First-principles data

PBEsol predicts that Hg2SeTe in R3m (+3% biaxial strain in the (11-20) plane) has a total energy per atom referenced to zero strain of 12.13 meV/atom and a mean in-plane stress σ_∥ (positive = tensile) of 2.055 GPa.
r²SCAN+D3(BJ)-ATM predicts that Al3As5BGa in R3m, No. 160 (biaxially strained by -2.25% in the (0001) plane) has a total energy per atom referenced to zero strain of 12.41 meV/atom and a mean in-plane stress σ_∥ (positive = tensile) of -4.384 GPa.
GFN1-xTB (tight binding) gives beta-Ga2O3 in C2/m, No. 12 (biaxially strained by +2% in the (001) plane) a total energy per atom referenced to zero strain of 6.924 meV/atom and a mean in-plane stress σ_∥ (positive = tensile) of 4.793 GPa.
PET-OMat-S+D3(BJ) (machine-learned potential) gives ordered Cs0.25K0.75H in I4/mmm, No. 139 (biaxially strained by +2.4% in the (001) plane) a total energy per atom referenced to zero strain of 2.779 meV/atom and a mean in-plane stress σ_∥ (positive = tensile) of 0.712 GPa.
SevenNet-0 (machine-learned potential) predicts that CaCuTeF in P4/nmm (-0.75% biaxial strain in the (001) plane) has a total energy per atom referenced to zero strain of 0.571 meV/atom and a mean in-plane stress σ_∥ (positive = tensile) of -0.643 GPa.
LDA predicts that HgK2Se4Si in I-42m, No. 121 ([001] axis strained uniaxially by -1.2%) has a total energy per atom referenced to zero strain of 0.959 meV/atom and a tension-positive uniaxial stress of -0.864 GPa.
r²SCAN+D3(BJ) predicts that NiO2 in P6_3mc, No. 186 (biaxially strained by +1.5% in the (0001) plane) has a total energy per atom referenced to zero strain of 6.125 meV/atom and a mean in-plane stress σ_∥ (positive = tensile) of 6.615 GPa.
PBEsol gives CsRb2InBr4 in P2/m (+3.6% uniaxial strain along [010], other dimensions held) a total energy per atom referenced to zero strain of 3.545 meV/atom and a tension-positive uniaxial stress of 0.758 GPa.
SCAN+rVV10 predicts that I3In2Na in Immm, No. 71 (biaxially strained by -4.5% in the (010) plane) has a total energy per atom referenced to zero strain of 27.39 meV/atom and a mean in-plane stress σ_∥ (positive = tensile) of -2.940 GPa.
SevenNet-l3i5 (machine-learned potential) predicts that PdV5 in Cmmm, No. 65 ([001] axis strained uniaxially by -0.75%) has a total energy per atom referenced to zero strain of 0.271 meV/atom and a tension-positive uniaxial stress of -0.859 GPa.
r2SCAN predicts that I4KRb2Tl in P2/m, No. 10 (+2.4% [100] uniaxial strain, lateral dimensions fixed) has a total energy per atom referenced to zero strain of 1.641 meV/atom and a tension-positive uniaxial stress of 0.450 GPa.
MACE-MPA-0+D3(BJ) (machine-learned potential) gives AlNbO4 in Cmmm, No. 65 (+3% [100] uniaxial strain, lateral dimensions fixed) a total energy per atom referenced to zero strain of 14.38 meV/atom and a tension-positive uniaxial stress of 14.25 GPa.
rSCAN gives AuBa2Sb in Fm-3m, No. 225 (+4.5% biaxial strain in (001), no Poisson relaxation) a total energy per atom referenced to zero strain of 34.97 meV/atom and a mean in-plane stress σ_∥ (positive = tensile) of 3.226 GPa.
PBEsol gives ordered Mg0.8Zn0.2O in I4/m, No. 87 (biaxially strained by +0.5% in the (100) plane) a total energy per atom referenced to zero strain of 0.391 meV/atom and a mean in-plane stress σ_∥ (positive = tensile) of 1.593 GPa.
PET-OMat-S (machine-learned potential) predicts that O4SnW in Pnna, No. 52 (biaxially strained by +0.5% in the (001) plane) has a total energy per atom referenced to zero strain of 0.374 meV/atom and a mean in-plane stress σ_∥ (positive = tensile) of 0.834 GPa.
r2SCAN gives Cd4S4SeZn in R3m, No. 160 (biaxially strained by +1.2% in the (0001) plane) a total energy per atom referenced to zero strain of 2.283 meV/atom and a mean in-plane stress σ_∥ (positive = tensile) of 1.214 GPa.
r²SCAN+D4 gives F3HLi4 in Pm-3m, No. 221 (+2.25% shear deformation between [110] and [001]) a total energy per atom referenced to zero strain of 0.794 meV/atom and a σ_shear of 1.427 GPa.
r2SCAN predicts that N2SZr2 in P-3m1, No. 164 ([0001] axis strained uniaxially by -1.6%) has a total energy per atom referenced to zero strain of 2.699 meV/atom and a tension-positive uniaxial stress of -3.526 GPa.
r2SCAN gives Al3GaN3P in Cm, No. 8 (biaxially strained by -1.5% in the (010) plane) a total energy per atom referenced to zero strain of 5.521 meV/atom and a mean in-plane stress σ_∥ (positive = tensile) of -4.636 GPa.
r2SCAN gives scheelite-type GeHfO4 ([100] axis strained uniaxially by +1.2%) a total energy per atom referenced to zero strain of 1.540 meV/atom and a tension-positive uniaxial stress of 3.998 GPa.
MACE-MPA-0 (machine-learned potential) predicts that Ga4NP2Sb in P3m1 (+2% uniaxial strain along [1-100]) has a total energy per atom referenced to zero strain of 0.986 meV/atom and a tension-positive uniaxial stress of 0.758 GPa.
AM05 predicts that O5Ta2 in C2/m, No. 12 (biaxially strained by +2% in the (100) plane) has a total energy per atom referenced to zero strain of 6.244 meV/atom and a mean in-plane stress σ_∥ (positive = tensile) of 2.744 GPa.
WC predicts that zinc-blende CdS (biaxially strained by -1% in the (110) plane) has a total energy per atom referenced to zero strain of 1.542 meV/atom and a mean in-plane stress σ_∥ (positive = tensile) of -0.885 GPa.
WC predicts that H4KPt2Rb3 in P-4m2, No. 115 ([100] axis strained uniaxially by -0.8%) has a total energy per atom referenced to zero strain of 0.153 meV/atom and a tension-positive uniaxial stress of -0.249 GPa.
MACE-MPA-0+D3(BJ) (machine-learned potential) predicts that BaS2 in Immm (+3.6% biaxial strain in the (010) plane) has a total energy per atom referenced to zero strain of 12.94 meV/atom and a mean in-plane stress σ_∥ (positive = tensile) of 1.830 GPa.
PET-MAD-S 1.6 (machine-learned potential) predicts that CdCu2PbS2Se2 in C2, No. 5 (+1.2% shear deformation between [010] and [100]) has a total energy per atom referenced to zero strain of 0.300 meV/atom and a σ_shear of 0.325 GPa.
r2SCAN gives BiNbO4 in C2/c (+1% biaxial strain in the (001) plane) a total energy per atom referenced to zero strain of 1.101 meV/atom and a mean in-plane stress σ_∥ (positive = tensile) of 1.270 GPa.
r²SCAN+D3(BJ)-ATM gives AsGaInP in P-4m2, No. 115 ([001] axis strained uniaxially by +0.75%) a total energy per atom referenced to zero strain of 0.318 meV/atom and a tension-positive uniaxial stress of 0.571 GPa.
r2SCAN gives InGaTe2 in I4/mcm (-1% uniaxial strain along [100]) a total energy per atom referenced to zero strain of 0.373 meV/atom and a tension-positive uniaxial stress of -0.301 GPa.
rigid-ion Morse (force field) gives O2Zr in Pca2_1, No. 29 (biaxially strained by -0.5% in the (010) plane) a total energy per atom referenced to zero strain of 0.966 meV/atom and a mean in-plane stress σ_∥ (positive = tensile) of -2.732 GPa.
PET-OMat-S (machine-learned potential) predicts that MgZnO2 in P3m1 (+2% biaxial strain in the (0001) plane) has a total energy per atom referenced to zero strain of 5.755 meV/atom and a mean in-plane stress σ_∥ (positive = tensile) of 3.578 GPa.
LDA gives Al3In2P4Sb in R3m, No. 160 (biaxially strained by +1% in the (11-20) plane) a total energy per atom referenced to zero strain of 2.135 meV/atom and a mean in-plane stress σ_∥ (positive = tensile) of 1.425 GPa.